Simulation summary

Calculations on La3FeSn [P4mm] with r2SCAN meta-GGA yield an elastic stiffness C12 of 34.1 GPa and an elastic stiffness C44 of 21.4 GPa.

With r2SCAN with HSE06 band edges, we obtain for a Nb antisite on the Mg site (Nb_Mg) in lanthanum magnesium niobium nitride (LaMg2NbN4) [Pmn21] a (-/0) defect level above the top of the valence band of 3.27 eV and a (-/0) defect level below the bottom of the conduction band of 0.23 eV.

With r2SCAN meta-GGA, we obtain for V12IrGa3 [Pmmm] an electric field gradient Vzz at Ir of 2.41 ×10²¹ V/m², an asymmetry parameter η of the Ir EFG tensor of 0.19, a magnitude of CQ(Ir) of 47.5 MHz and a position of the highest-frequency peak in the iridium NQR spectrum of 23.9 MHz.

Experimentally, Ba0.6Sr0.4TiO3 (alloy, Pm-3m) has an optical gap of 3.1 eV (ceramic, UV-vis absorption). With G0W0 and the Bethe-Salpeter equation, for the lowest exciton, which may be dark or indirect, we obtain for barium strontium titanium oxide (Ba3Sr2Ti5O15) [C2/m] (structure relaxed at the r²SCAN level) (remark: estimated for the indirect exciton, with the direct one at 3.02 eV) a theoretical optical band gap of 2.91 eV.

Calculations on a native Sn interstitial (Sn_i) in hafnium tin oxide (HfSnO4) [Cmmm] (at the chemical potential limit most favorable to the defect) with r2SCAN with HSE06 band edges (remark: further charges may be stable) yield a midgap formation energy of 1.93 eV.

With r2SCAN meta-GGA, we obtain for gold-197 Mössbauer spectra of yttrium gold silicide (Y2AuSi2) [C2/m] a ΔEQ(Au) of 1.76 mm/s, an electric field gradient Vzz at Au of 16.5 ×10²¹ V/m² and an asymmetry parameter η of the Au EFG tensor of 0.17.

Calculations on monolayer WS2/IrTe2 with r2SCAN+rVV10 with HSE06 band edges (remark: this method failed a lab check: a barrier's change between two contacts, against spectra) yield an electron barrier height of 0.998 eV and a hole barrier height of 1.069 eV.

With r2SCAN+rVV10, we obtain for I-42d MgSiAs2(001) on F-43m ZnSe(100), fit 2 (remark: not checked against measurements) a barrier height for electrons going from ZnSe to MgSiAs2 of -0.06 eV.